First-principles data

formula; symmetry; case; method; theoretical band gap [eV]
As₂AuRb; C2/m, #12; -; hybrid DFT (HSE06); 0.08
RhZnGa2; P42/mnm; -; DFT (r2SCAN); 0.00
FeIrP; Pnma, #62; -; DFT (r2SCAN); 0.00
Li₂O₄SiZn; I4̄, #82; -; hybrid DFT (HSE06); 5.91
Ga₂HfTe₄; P6₃/mmc, #194; -; hybrid DFT (HSE06); 0.45
Cu₄K₂Se₉Y₄; C2/m, #12; -; DFT (r2SCAN); 0.96
BaIr₄P₁₂; Im3̄, #204; -; DFT (PBE); 0.00
BaCaSn; Pnma; start: r²SCAN; GW (G0W0@r2SCAN); 0.75
InHf2NbO8; P2; -; r2SCANh; 4.52
calcite-type BO₃V; -; -; DFT (r2SCAN); 0.36
Li2BaSiS4; I-42m; -; an optimally tuned hybrid with spin-orbit coupling; 4.57
CdLi₂Te₅Y₂; R3m, #160; -; hybrid DFT (HSE06); 1.41
F₄NaY; I4₁/amd, #141; -; hybrid DFT (HSE06); 9.32
Mn2NiN; I4/mmm; -; r2SCAN+rVV10; 0.00
BiIrMgNaO₆; P2₁, #4; -; DFT (r2SCAN); 0.54
BaC₂Pt; P4/nmm, #129; -; hybrid DFT (HSE06); 1.35